Simulation summary

vdW-DF3-opt1 predicts that TaAu5 in C2/m has a volume per atom of 17.4 Å³/atom.